r2SCAN predicts that P_Ga in GaInO4Zn (R3m) has a distance between P and its nearest neighbor O in the +2 charge state of 1.62 Å and a magnitude of the P displacement from its lattice site for defect charge +2 of 0.04 Å.
HSE06 predicts that P_Zr in O6Pb2TiZr (R3m) (remark: this charge state isn't settled) has a distance between P and its nearest neighbor O in the +1 charge state of 1.54 Å, a magnitude of the P displacement from its lattice site for defect charge +1 of 0.59 Å, a distance between P and its nearest neighbor O in the 0 charge state of 1.53 Å, a magnitude of the P displacement from its lattice site for defect charge 0 of 0.59 Å, a distance between P and its nearest neighbor O in the -1 charge state of 1.62 Å and a magnitude of the P displacement from its lattice site for defect charge -1 of 0.46 Å.
r2SCAN gives interstitial P in monoclinic ZrO2 (P21/c) a distance between P and its nearest neighbor O in the +5 charge state of 1.52 Å, a distance between P and its nearest neighbor O in the +3 charge state of 1.59 Å, a distance between P and its nearest neighbor O in the +1 charge state of 1.71 Å, a distance between P and its nearest neighbor O in the -1 charge state of 1.75 Å and a distance between P and its nearest neighbor Zr in the -3 charge state of 2.44 Å.
r2SCAN gives P_O in B-Nb2O5 (4e position, CN = 2 (Nb), average neighbour distance 1.93 Å) a distance between P and its nearest neighbor O in the +7 charge state of 1.51 Å, a magnitude of the P displacement from its lattice site for defect charge +7 of 2.30 Å, a distance between P and its nearest neighbor O in the +5 charge state of 1.59 Å, a magnitude of the P displacement from its lattice site for defect charge +5 of 1.89 Å, a distance between P and its nearest neighbor O in the +4 charge state of 1.59 Å and a magnitude of the P displacement from its lattice site for defect charge +4 of 1.91 Å.
HSE06 predicts that P on Ti's site in tetragonal PbTiO3 (P4mm) has a distance between P and its nearest neighbor O in the +1 charge state of 1.53 Å, a magnitude of the P displacement from its lattice site for defect charge +1 of 0.49 Å, a distance between P and its nearest neighbor O in the 0 charge state of 1.53 Å, a magnitude of the P displacement from its lattice site for defect charge 0 of 0.49 Å, a distance between P and its nearest neighbor O in the -1 charge state of 1.57 Å and a magnitude of the P displacement from its lattice site for defect charge -1 of 0.44 Å.
DD-RSH-CAM predicts that P_Be in wurtzite BeO (P6_3mc) has a distance between P and its nearest neighbor O in the +3 charge state of 1.53 Å, a magnitude of the P displacement from its lattice site for defect charge +3 of 0.01 Å, a distance between P and its nearest neighbor O in the +1 charge state of 1.63 Å, a magnitude of the P displacement from its lattice site for defect charge +1 of 0.12 Å, a distance between P and its nearest neighbor O in the 0 charge state of 1.67 Å and a magnitude of the P displacement from its lattice site for defect charge 0 of 0.40 Å.
r2SCAN gives P_Hf in ordered Hf0.5Zr0.5O2 (P2_1) (chemically ordered alloy) a distance between P and its nearest neighbor O in the +1 charge state of 1.55 Å, a magnitude of the P displacement from its lattice site for defect charge +1 of 0.70 Å, a distance between P and its nearest neighbor O in the -1 charge state of 1.65 Å and a magnitude of the P displacement from its lattice site for defect charge -1 of 0.59 Å.
HSE06 gives P_i in rock salt MgO (remark: this charge state isn't settled) a distance between P and its nearest neighbor O in the +5 charge state of 1.53 Å, a distance between P and its nearest neighbor O in the +3 charge state of 1.61 Å, a distance between P and its nearest neighbor O in the 0 charge state of 1.57 Å and a distance between P and its nearest neighbor O in the -1 charge state of 1.64 Å.
HSE06 gives P_O in cubic In2O3 a distance between P and its nearest neighbor O in the +5 charge state of 1.58 Å, a magnitude of the P displacement from its lattice site for defect charge +5 of 1.52 Å, a distance between P and its nearest neighbor O in the +3 charge state of 1.62 Å, a magnitude of the P displacement from its lattice site for defect charge +3 of 1.77 Å, a distance between P and its nearest neighbor O in the +1 charge state of 1.68 Å and a magnitude of the P displacement from its lattice site for defect charge +1 of 0.97 Å.
DD-RSH-CAM gives P_Al in alpha-Al2O3 (R-3c) a distance between P and its nearest neighbor O in the +2 charge state of 1.67 Å, a magnitude of the P displacement from its lattice site for defect charge +2 of 0.11 Å, a distance between P and its nearest neighbor O in the 0 charge state of 1.67 Å, a magnitude of the P displacement from its lattice site for defect charge 0 of 0.33 Å, a distance between P and its nearest neighbor O in the -2 charge state of 1.92 Å and a magnitude of the P displacement from its lattice site for defect charge -2 of 0.88 Å.
HSE06 predicts that P_O in tetragonal perovskite BaO3Ti (lattice site of multiplicity 1 and Wyckoff letter b, bonded to 2 Ti, bond lengths averaging 2.05 Å) (remark: the perfect host is probably unstable at 0 K; this charge state isn't settled) has a distance between P and its nearest neighbor O in the +5 charge state of 1.54 Å, a magnitude of the P displacement from its lattice site for defect charge +5 of 1.53 Å, a distance between P and its nearest neighbor O in the +3 charge state of 1.62 Å, a magnitude of the P displacement from its lattice site for defect charge +3 of 1.18 Å, a distance between P and its nearest neighbor Ti in the -1 charge state of 2.18 Å and a magnitude of the P displacement from its lattice site for defect charge -1 of 0.11 Å.
r2SCAN predicts that P_Hf in HfO4Si (I4_1/amd) has a distance between P and its nearest neighbor O in the +1 charge state of 1.61 Å, a magnitude of the P displacement from its lattice site for defect charge +1 of 0.81 Å, a distance between P and its nearest neighbor O in the -1 charge state of 1.73 Å, a magnitude of the P displacement from its lattice site for defect charge -1 of 0.58 Å, a distance between P and its nearest neighbor O in the -2 charge state of 1.83 Å and a magnitude of the P displacement from its lattice site for defect charge -2 of 0.35 Å.